DFT results

## FePd(001) [P4/mmm] on top of Si(100) [Fd3̄m]
r²SCAN+rVV10 with HSE06 band edges results
remark: this method failed a lab check: a barrier's change between two metals on one substrate
barrier height Φ_Bn: 0.54 eV
barrier height Φ_Bp: 0.58 eV

## TaV2 on AlN(000-1)
r²SCAN with HSE06 band edges results
remark: this method failed its lab check
barrier height Φ_Bn: 1.86 eV
barrier height Φ_Bp: 3.75 eV

## Td-WTe₂/ML WSSe (S side down) contact
r²SCAN+rVV10 with HSE06 band edges results
remark: this method failed a lab check: a barrier's change between two contacts, against spectra
barrier height Φ_Bn: 0.57 eV
barrier height Φ_Bp: 1.36 eV

## In(101) [I4/mmm] on top of TlInS₂(0001) [P6₃/mmc]
r²SCAN+rVV10 with HSE06 band edges results
remark: this method failed a lab check: a barrier's change between two metals on one substrate
barrier height Φ_Bn: 0.16 eV
barrier height Φ_Bp: 0.63 eV